Calculated properties

B82-Zr2Al (space group P63/mmc, hexagonal) / r²SCAN / modulus of rigidity 59 GPa / Young's modulus of elasticity 149 GPa
Ba1 Ga2 S6 Si1 (space group P1, triclinic), treated as non-magnetic / HSE / heat of formation -1.16 eV per atom
rubidium hexabromotellurate (space group I4/m, tetragonal) / r²SCAN / net magnetic moment μ 0.00 μB per atom
P4 Sb1 Y6 (space group Cmcm, orthorhombic) / r²SCAN / average volume per atom 24.9 Å3/atom
Na3 Sb1 Te3(1 0 0) (space group P213, cubic) / r²SCAN / surface energy 0.22 J m⁻²
Sr2Ga2O5 (space group Pbca) / HSE / calculated direct band gap 4.82 eV
Fe1 Ta1 (space group R-3m, rhombohedral) / r²SCAN with spin-orbit coupling, self-consistent / MAE per unit volume K in r2SCAN with self-consistent spin-orbit coupling -1.82 MJ/m³ / MCA energy per magnetic atom calculated self-consistently with r²SCAN -0.331 meV
Au1 Ca1 Sb1(10-13) (space group P63/mmc, hexagonal) / r²SCAN+rVV10 / surface energy 0.80 J m⁻²
Magnéli phase V5O9 / r²SCAN / modulus of rigidity 97 GPa / Young's modulus of elasticity 252 GPa
Cu4 Mo5 O17 (space group P-1, triclinic) / r²SCAN / modulus of rigidity 33 GPa / Young's modulus of elasticity 88 GPa
Fe1 Ni1 Si1(2 1 0) (space group Pnma, orthorhombic) / r²SCAN / work function 4.89 eV
Ba3AlSb3 (space group Cmce) / G0W0@r²SCAN, before the exciton / calculated Eg (G0W0, no excitonic correction) 1.25 eV